DFT results

Formula; Case; Method; Ge-F distance at the transition state (a bond that the reaction forms) [Å]; Ge-H distance at the transition state (a bond that the reaction forms) [Å]; Scissile F–H bond length in the transition structure [Å]; TS bond distance of the Ge–Ge bond cleaved in the reaction [Å]; ν_imag(TS) (lower bound) [cm-1]
Ge(111), with one H on each top Ge atom; etch step (*Ge)GeH(OH)2 + HF(g) → *GeH + GeHF(OH)2(g) (HF breaking the last Ge-Ge back bond), 1.25 nm² cell; r2SCAN+rVV10; 2.09; 1.76; 1.34; 2.85; 872